DFT results

Task: estimate the PBE result for the (001) face of hübnerite (manganese(II) tungstate) (5.0 Å film).
Answer: largest spin moment on one atom 4.464 μB

Q: What does PBEsol give for the (112̄0) face of AgInSn in No. 156 (5.1 Å film)?
A: The work function is 4.2 eV.

Task: estimate the WC result for hafnium incorporated on the titanium sublattice (Hf_Ti) in titanium mononitride (1 in 16).
Answer: density of states within about 0.4 eV of the Fermi level 0.401 states/eV per atom

Q: What does PBEsol give for the (010) face of Ba₂CuO₃ in No. 71 (8.2 Å film)?
A: The computed smallest direct gap is 0.681 eV.